C7H9LiO9S [No. 2] by r²SCAN+rVV10 => ⟨V_Bader⟩(Li) 3.2 Å³, ⟨V_Bader⟩(H) 2.5 Å³, ⟨V_Bader⟩(C) 8.6 Å³, ⟨V_Bader⟩(O) 17.2 Å³, ⟨V_Bader⟩(S) 5.1 Å³
yttrium oxide sulfide (Y2O2S) [No. 194] by r2SCAN => B/G 1.91, v_l 6.67 km s⁻¹, transverse sound velocity 3.70 km s⁻¹, average sound velocity 4.12 km s⁻¹, θ_Debye 482 K, minimum lattice contribution to the thermal conductivity 1.2 W m⁻¹ K⁻¹
Y2GaS [No. 63] by r2SCAN => volume 22.5 Å3/atom
K2Pu2TiS6 [No. 12] by r²SCAN+rVV10 => net magnetic moment μ 0.91 μB per atom
Tl4SrCl6 [No. 167] by r²SCAN+rVV10 => formation enthalpy -1.63 eV/atom
HfTiIrPd [No. 216] by r2SCAN => formation enthalpy -0.76 eV/atom
LiCoPO4 [C2/c] by r²SCAN+U shifted to the HSE06 gap => index of refraction at 589 nm for light polarized 43° from the c-axis 1.72, index of refraction at 44° to the a-axis for a wavelength of 589 nm 1.73, b-axis refractive index at 589 nm 1.76
Ti4RuIr3 [No. 69] by r2SCAN => elastic modulus c44 79.3 GPa, elastic modulus c55 75.4 GPa, elastic modulus c66 85.9 GPa
Sr2CeMgS5 [No. 36] by HSE06 => calculated E_gap 1.91 eV
BaMgZn2Ga [No. 44] by r2SCAN => CIE 1976 lightness 79, CIE a* -3, CIELAB b* 1, C*_ab 3
VW2Mo [Immm] by r2SCAN => small-sphere absorption in water over the 400–700 nm range 11 μm²/μm³, small-sphere absorption in water over the 700–1350 nm range 4.0 μm²/μm³
β-yttrium sulfofluoride by r2SCAN => average electron effective mass 0.73 mₑ